Chlorine incorporated on the antimony sublattice in ordered AlSb₀.₁₂₅As₀.₈₇₅ (No. 216) (an ordered alloy) was studied in HSE06 (remark: a charge may not be stable), where its 0–0 transition energy for hole capture starting from charge state +1 equals 1.30 eV. gaseous ZrF(OH)3 (name: fluorotrihydroxozirconium) was studied in binary-encounter-Bethe (BEB) theory on G0W0 levels//ωB97X-D3(BJ) (remark: not checked against measurements), where its total electron ionization cross section at 12 eV equals 0.0268 Å², its total electron ionization cross section at 15 eV equals 1.05 Å², its total electron ionization cross section at 20 eV equals 3.33 Å², its total electron ionization cross section at 30 eV equals 6.71 Å², its total electron ionization cross section at 50 eV equals 10.1 Å² and its total electron ionization cross section at 70 eV equals 11.3 Å². a 6-atom niobium nucleus on the surface of monolayer MoSe₂ (lowest flat-lying form) was studied in r2SCAN+rVV10, where its r_min(Nb-Nb) within the cluster equals 2.22 Å, its shortest bond length to surface Se equals 2.57 Å, its q_B(cluster) equals 1.67 e, its total Hirshfeld spin moment of the cluster equals 0.1 μ_B and its cluster adhesion energy referenced to the unrelaxed gas-phase cluster in its supported shape (positive means bound) equals 5.19 eV. A Ga atom (with a share of the trapped electrons; neighbours O at 1.88 and 1.90 Å; H at 1.79 Å; nearest metal Zn at 2.32 Å; 1.4 Å from the defect) at an O vacancy holding one H (charge -1; as H on metal; the missing O was bonded to 2 Ga and 1 Zn; nearest metals Ga at 1.4 Å, Zn at 1.8 Å, Ga at 2.2 Å, Ga at 3.1 Å and Ga at 3.2 Å) in amorphous Ga-Zn oxide (Ga:Zn = 2:1) was studied in r²SCAN (remark: such values missed their lab check; a learned potential made the glass; metals trap two of the electrons), where its ⁷¹Ga C_Q equals -34.9 MHz and its η (EFG) equals 0.72.